First-principles data

Compound; Space group; System; Method; Remark; ΔH_f [eV atom⁻¹]; experiment
AlCu2Ti; P6_3/mmc; -; optPBE-vdW; doubtful: it includes the strain energy of another functional's geometry; -0.24; -
Ni5In3Sn2; Cmcm; -; r2SCAN; -; -0.20; -
ordered MoTa1.5Nb0.5AlC3; Pm; -; PBEsol; -; -0.25; -
La4Lu2IrTe2; Amm2; -; optPBE-vdW; -; -0.77; -
AlCuV; P4/nmm; -; LDA; doubtful: it includes the strain energy of another functional's geometry; -0.19; -
LaSr2Te3; P-3m1; -; r2SCAN+SOC; doubtful: it includes the strain energy of another functional's geometry; -1.94; -
FeSc6Se2; P-62m; -; r2SCAN; -; -0.78; -
GeNiTi; Pnma; -; MACE-MPA-0 (machine-learned potential); -; -0.68; -
Y3Ir; Pnma; -; r2SCAN; -; -0.62; -
GaRh2SiY; P4/nmm; -; PET-OMat-S (machine-learned potential); -; -0.98; -
BaZrP2; R-3m; -; TM; doubtful: it includes the strain energy of another functional's geometry; -1.19; -
Nb2MnSi2; P4/mbm; -; r2SCAN+rVV10; "not the ground state; doubtful: it includes the strain energy of another functional's geometry"; -0.64; -
Ga6Sr; P4/nbm; -; HSE06; doubtful: it includes the strain energy of another functional's geometry; -0.27; -
CaIn3Sc2; P4/mmm; -; HSE06; doubtful: it includes the strain energy of another functional's geometry; -0.47; -
ordered In0.25Ga0.75VO4; C2; -; PBEsol; -; -2.14; -
Mg2O4Ti; P4_122; -; HSE06; -; -3.07; Mg2O4Ti (Fd-3m): formation enthalpy -2165 kJ/mol (298 K)
ordered Hf0.25Ti0.75C; Cmce; -; PET-OMat-S (machine-learned potential); -; -0.41; -
Ba2CaS3; Immm; -; LDA; doubtful: it includes the strain energy of another functional's geometry; -2.35; -
HfO4Zn2; C2/m; -; PBEsol; -; -2.29; -
In5ScZr4; P4/mmm; -; r2SCAN+D3(BJ); -; -0.49; -
ordered Ta2W2.5Mo0.5; P4/mmm; -; BEEF-vdW; doubtful: it includes the strain energy of another functional's geometry; -0.09; -
CoNiSi3Ta; R3m; -; MACE-MPA-0 (machine-learned potential); -; -0.36; -
Al6P5Sb; P3m1; -; TPSS; doubtful: it includes the strain energy of another functional's geometry; -0.51; -
SiSn3Ti6Zr; R3m; -; OFR2; -; -0.49; -
ordered Mg0.8Zn0.2S0.2Te0.6Se0.2; P1; -; r2SCAN; -; -1.11; -
AlC2Hf4Te; P-6m2; -; r2SCAN+SOC; doubtful: it includes the strain energy of another functional's geometry; -0.84; -
AgSc2Zr2; I4/mmm; -; HSE06; doubtful: it includes the strain energy of another functional's geometry; -0.07; -
CeMgSn2; I-42m; -; PBEsol; -; -0.50; -
SSn; Cmc2_1; isolated sheet, 1-layer slab; r2SCAN+rVV10; -; -0.44; -
ordered In0.8Al0.2P0.4Sb0.6; Cm; -; PBEsol; -; -0.12; -
Ag2AlAu6; Immm; -; PET-OMAD-S (machine-learned potential); -; -0.13; -
Co16Fe3RuZr4; P-43m; -; MACE-MPA-0 (machine-learned potential); -; -0.15; -